Formula	Case	Method	Remark	Result
the gas-phase protolysis VCl4 + N2H4 → V(NH2NH)Cl3 + HCl	-	ωB97M-V//ωB97X-D3(BJ)	-	Eckart tunneling factor at the highest transition state (100 °C) 1; Eckart tunneling factor at the highest transition state (200 °C) 1; Eckart tunneling factor at the highest transition state (300 °C) 1; Eckart tunneling factor at the highest transition state (400 °C) 1
Zn₂SnO₄ (P₄₁₂₂) doped with Cl on 1.56% of the O sites (7.7×10²⁰ cm⁻³)	periodic array of neutral dopants, site beside 3 Zn and 1 Sn, at the undoped r2SCAN lattice, no spin-orbit coupling	LAK on r²SCAN geometries	the same calculation in HSE06 missed its lab check	optical effective mass along c (undoped host with as many electrons in rigid bands) 0.403 m_e; optical effective mass perpendicular to c (undoped host with as many electrons in rigid bands) 0.398 m_e